Computed values

Calculations on a surface Si atom (bonded to 3 Si, and to Cl of the adsorbate; 0.3 Å below the adsorbate-free surface's top heavy atom) beside reacted ClF3 (split into Cl (on Si) and 3 × F (on Si)) on p(2×2) asymmetric-dimer reconstruction of clean Si(100) (coverage 0.85 per nm²) with PBEsol ΔSCF on r2SCAN+rVV10 geometries (remark: other products may be lower) yield a core-level Si 2p3/2 binding energy (from the vacuum level of the adsorbate-free surface, calibrated to one measured line) of 105.09 eV and a core-level Si 2p3/2 binding-energy shift (relative to the substrate's own line) of 0.75 eV.